{"formula": "MnCa2I6", "sg": "R-3", "case": "free-standing 2D crystal, 1 monolayer", "xc": "rVV10", "formation energy per atom [eV/atom]": -1.5}
{"formula": "InLaO3(010)", "sg": "P21/m", "case": "film thickness 8.2 Å", "xc": "r²SCAN+SOC", "calculated electronic band gap [eV]": 3.0}
{"formula": "1T-TiSe2", "sg": "P-3m1", "case": "Lu substituting for Ti, 25% Lu", "xc": "r²SCAN+D3(BJ)", "density of states within about 0.4 eV of the Fermi energy [states/eV per atom]": 0.267}
{"formula": "Ni2YbB2C", "sg": "I4/mmm", "xc": "MACE-MPA-0 (machine-learned potential)", "formation energy per atom [eV/atom]": -0.5}
{"formula": "SnCs2Cl4Br2", "sg": "I4/mmm", "case": "neutral interstitial Cs (Cs_i), 36-atom supercell, elemental reference states", "xc": "DFT (PBEsol)", "energy of formation [eV]": -0.6}
{"formula": "CuSr2S3", "sg": "Immm", "xc": "r2SCAN meta-GGA", "atomic volume [Å³ per atom]": 24}
{"formula": "delta′-NbN", "xc": "HSE03", "density of states within about 0.4 eV of the Fermi energy [states/eV per atom]": 0.161}
{"formula": "AlW(001)", "sg": "P4/nmm", "case": "film thickness 11.6 Å", "xc": "PET-OMAD-S (machine-learned potential)", "surface energy [J/m^2]": 1.4}
{"formula": "Ti3Se5Te", "sg": "P31m", "xc": "vdW-DF-cx", "density of states within about 0.4 eV of the Fermi energy [states/eV per atom]": 0.407}
{"formula": "D03 Fe3Si", "case": "Pb at the Fe position (PbFe) (next to 4 Fe and 4 Si), site fraction 1/24", "xc": "MACE-MPA-0 (machine-learned potential)", "ΔE_sub [eV]": 4.3}
{"formula": "alpha-V2Zn3O8", "case": "Ge at the vanadium position (Ge_V), site fraction 1/4", "xc": "r2SCAN meta-GGA", "ΔE_sub [eV]": 5.0}
{"formula": "Cu12Ca", "sg": "C2/m", "case": "neutral Cu vacancy (VCu) (site 2 of 3), 26-atom host supercell", "xc": "r2SCAN meta-GGA", "density of states within about 0.4 eV of the Fermi energy [states/eV per atom]": 0.296}
{"formula": "ordered Mg0.25Cd0.5Zn0.25O", "sg": "Cmmm", "xc": "r2SCAN meta-GGA", "remark": "doubtful: it includes the strain energy of another functional's geometry", "E_mix (ref. Cd3ZnO4 and Mg3ZnO4, both Cmmm) [meV per atom]": 92.54}
{"formula": "NbNiSi", "sg": "P4/nmm", "xc": "DFT (PBEsol)", "remark": "without LO-TO splitting", "highest phonon wavenumber at q = 0 (without LO–TO splitting) [cm-1]": 410}
{"formula": "MgC2", "sg": "P42/mnm", "case": "Ag at the Mg position (AgMg), site fraction 1/16", "xc": "DD-r²SCANH", "remark": "doubtful", "calculated maximum gap around the Fermi energy [eV]": 2.627}
{"formula": "Ruddlesden-Popper SnBa2O4", "sg": "I4/mmm", "case": "Ru at the Sn position (RuSn), site fraction 1/5", "xc": "MACE-MPA-0 (machine-learned potential)", "ΔE_sub [eV]": 2.5}
{"formula": "Hg2Ba", "sg": "Imma", "xc": "r2SCAN meta-GGA", "density of states within about 0.4 eV of the Fermi energy [states/eV per atom]": 0.706}
{"formula": "ordered BaSe0.6S0.2Te0.2", "sg": "Cm", "xc": "HSE06 hybrid DFT", "volumetric mass density [g/cm³]": 4.840, "mean distance to the closest neighbouring atom [Å]": 3.248, "lattice parameter along the a axis [Å]": 14.88, "unit cell dimension b [Å]": 6.693, "c-axis length [Å]": 10.54, "interaxial angle β in the conventional cell [°]": 134.9}
{"formula": "Sr3SiO5", "sg": "P4/ncc", "case": "Bi at the Sr position (BiSr) (6-fold site), site fraction 1/12", "xc": "r²SCAN+D3(BJ)", "cell spin magnetic moment [μ_B]": 1, "highest spin magnetic moment among all atomic sites [μ_B]": 0.210}
{"formula": "Mg12B23C", "sg": "R32", "case": "far pair", "xc": "PET-MAD-S 1.6 (machine-learned potential)", "energy change ΔE on forming the pair from isolated defects [eV]": 0.047}
{"formula": "Rb4Al3InBi4H4", "sg": "P3m1", "xc": "HSE06 hybrid DFT", "calculated electronic band gap [eV]": 0.9}
{"formula": "Ga3Au4La2Si", "sg": "P-4m2", "case": "neutral interstitial N (N_i), 30-atom host supercell", "xc": "HSEsol", "density of states within about 0.4 eV of the Fermi energy [states/eV per atom]": 0.365}
{"formula": "In2Ga3P3S3", "sg": "Pm", "case": "neutral Ga vacancy (next to 3 P and 1 S), 33-atom cell, from the pure elements", "xc": "r²SCAN+D4", "remark": "doubtful: it includes the strain energy of another functional's geometry", "energy of formation [eV]": 4.4}
{"formula": "SrMg2As2", "sg": "P-3m1", "case": "(10-11) surface, 16.9 Å film", "xc": "rSCAN", "remark": "doubtful: it includes the strain energy of another functional's geometry", "surface energy [J/m^2]": 0.5}